DFT results

amorphous multicomponent oxide with In, Ga and Zn cations in a mole ratio of 1:2:1, Ga atom (bonded to 4 O at 1.85 to 1.89 Å), quenched, defect-free, sample ID 2 by r2SCAN meta-GGA (remark: such values missed their lab check; a learned potential made the glass) → ⁷¹Ga quadrupolar coupling constant C_Q 14.2 MHz, asymmetry parameter of the nuclear quadrupole interaction 0.26
amorphous multicomponent oxide with In, Ga and Zn cations in a mole ratio of 2:1:1, Ga atom (with a share of the trapped electrons; neighbours O at 1.84, 1.98 and 2.01 Å; nearest metal Zn at 2.45 Å; 1.68 Å from the defect) at an O vacancy (charge 0; the missing O was bonded to 1 In, 1 Ga and 1 Zn; nearest metals Zn at 1.5 Å, Ga at 1.7 Å, In at 2.1 Å, Ga at 2.9 Å and Zn at 3.5 Å) by r2SCAN meta-GGA (remark: such values missed their lab check; a learned potential made the glass) → ⁷¹Ga quadrupolar coupling constant C_Q -26.6 MHz, asymmetry parameter of the nuclear quadrupole interaction 0.46